Simulation summary

DFT (r2SCAN) gives boron-site fluorine in V3B2 [P4/mbm, No. 127] (site fraction 1/12) a density of states within about 0.4 eV of the Fermi level of 0.386 states/eV per atom.

hybrid DFT (HSE06) gives Nb4V2Mo3 [P-3m1, No. 164] (remark: doubtful: it includes the strain energy of another functional's geometry) a formation energy of -0.05 eV/atom.

r2SCANh predicts that cadmium-site mercury (site 1 of 2) in CdZnS2 [Cm, No. 8] (site fraction 1/8) has a calculated widest gap near the Fermi level of 2.388 eV and a calculated gap between filled and empty levels of 2.388 eV.

DFT (PBEsol) gives tantalum-site gadolinium (site 1 of 2) in bismuth tantalate [P-1, No. 2] (site fraction 1/4) a net spin moment of the cell of 7 μB and a largest spin moment on one atom of 6.811 μB.

ωB97X gives Li4YLu3Pt4Ge4 [P-43m, No. 215] (remark: doubtful: it includes the strain energy of another functional's geometry) an energy of mixing from LiLuPtGe and LiYPtGe in the F-43m structure of 0.425 meV/atom.

DFT (r2SCAN) gives Cs2PtF6 [P-3m1] a calculated smallest direct gap of 3.148 eV.

PBEsol+D3(BJ) gives the (11-20) surface of InAl4P4As [R3m, No. 160] (5.9 Å thick) an electron affinity of 4.94 eV.

DFT (LDA) predicts that selenium-site chlorine in Pd3Se4 [I4_1/amd, No. 141] (site fraction 1/16) (remark: doubtful: it includes the strain energy of another functional's geometry) has a substitution energy of -0.07 eV.

DFT (PBEsol) predicts that indium-site cadmium in Mg2NbIn [P4/mmm, No. 123] (site fraction 1/8) has a substitution energy of 0.31 eV.

DFT (PBEsol) gives the (001) surface of Hf2CoNi6 [C2/m, No. 12] (17.8 Å thick) a surface energy of 2.50 J/m2.

mBEEF predicts that palladium-site copper in YPt5Pd2 [Pbam, No. 55] (site fraction 1/8) has a density of states within about 0.4 eV of the Fermi level of 0.941 states/eV per atom.

DFT (PBEsol) gives the (001) surface of Pt2Cu5 [C2/c, No. 15] (6.8 Å thick) a density of states within about 0.2 eV of the Fermi level of 0.453 states/eV per atom.

hybrid DFT (HSE06) gives antimony-site cadmium (site 3 of 3) in hexagonal Sb2Te [P-3m1, No. 164] (site fraction 1/24) a density of states within about 0.4 eV of the Fermi level of 0.194 states/eV per atom.

DFT (PBEsol) gives the (11-20) surface of Zn5Se3Te2 [R3m] (8.2 Å film) a surface energy of 0.32 J/m2.

PET-OMat-S (machine-learned potential) predicts that Au2Cu3 [I4/mmm, No. 139] has a volume of 14.3 Å³/atom.

mBEEF gives tellurium-site arsenic in Ag2TeI4 [I4/m, No. 87] (site fraction 1/4) a net spin moment of the cell of 0.998 μB and a largest spin moment on one atom of 0.432 μB.

r2SCAN+rVV10 gives cinnabar (mercury sulfide) a calculated widest gap near the Fermi level of 1.644 eV and a calculated gap between filled and empty levels of 1.644 eV. Experimentally, it has a band gap of 2.0 eV (hexagonal, 300 K).

r2SCAN+SOC gives the (10-11) surface of Nb6Ru7 [R-3m, No. 166] (8.7 Å thick) a density of states within about 0.2 eV of the Fermi level of 0.898 states/eV per atom.

DFT (LDA) predicts that Pb substituting for Al (site 4 of 4) in Mo3Al8 [C2/m] (1 in 24) (remark: doubtful: it includes the strain energy of another functional's geometry) has a substitution energy of 2.98 eV.

hybrid DFT (HSE06) predicts that niobium-site manganese in diniobium carbide [P-3m1, No. 164] (site fraction 1/18) (remark: doubtful: it includes the strain energy of another functional's geometry) has a substitution energy of 1.81 eV.

DFT (PBEsol) gives the (100) surface of MnFeAl [P4/nmm, No. 129] (5.6 Å thick) a surface energy of 2.72 J/m2.

DFT (r2SCAN) gives the (100) surface of VCoPtPd [I-4m2, No. 119] (5.6 Å thick) (remark: doubtful: it includes the strain energy of another functional's geometry) a surface energy of 2.45 J/m2.

r2SCAN+rVV10 predicts that carbon-site boron in HgFeC4N4S4 [I-4, No. 82] (x_B = 25%) has a net spin moment of the cell of 5 μB and a largest spin moment on one atom of 3.638 μB.

hybrid DFT (HSE06) predicts that the (10-10) surface of Ti5Ni7 [P-3m1, No. 164] (4.1 Å thick) (remark: doubtful: it includes the strain energy of another functional's geometry) has a surface energy of 2.20 J/m2.

EV93 gives a neutral iron vacancy defect in Zr2FeSi2 [C2/m, No. 12] (simulation box of 30 atoms) a density of states within about 0.4 eV of the Fermi level of 0.640 states/eV per atom.

hybrid DFT (HSE06) gives Na2BaSiSe4 [I-42m, No. 121] a lattice constant a of 7.447 Å, a lattice constant c of 8.158 Å, a density of 3.870 g/cm³, a mean distance to the nearest neighbour of 2.556 Å and a shortest distance between two atoms of 2.279 Å.

r2SCAN+SOC gives Cr3Si-type V3Pt a density of states within about 0.4 eV of the Fermi level of 1.133 states/eV per atom.

hybrid DFT (HSE06) gives the (11-20) surface of lithium niobate-type magnesium titanate (7.6 Å thick) an electron affinity of 3.25 eV.

hybrid DFT (HSE06) gives Fe2Co5Ni2Pd3 [C2/m, No. 12] a largest spin moment on one atom of 3.478 μB.

r2SCAN+rVV10 gives Ta substituting for Cd in CdSiP2 [I-42d] (1 in 10) a net spin moment of the cell of 1 μB and a largest spin moment on one atom of 0.432 μB.

SevenNet-0 (machine-learned potential) gives Mg3Zr2 [R-3m] a bulk modulus of 51 GPa.

optB88-vdW predicts that tantalum-site lead in TaMo6 [R-3, No. 148] (site fraction 1/5) (remark: doubtful: it includes the strain energy of another functional's geometry) has a substitution energy of 3.46 eV.